Q: What does DFT-PBEsol give for CaPd3Au2 (P6/mmm) (remark: without LO-TO splitting)?
A: The highest Γ-point phonon frequency is 262 1/cm.

Task: estimate the DFT-PBEsol result for AlGa2NO7 (Cm) (remark: without LO-TO splitting).
Answer: highest Γ-point phonon frequency 1372 1/cm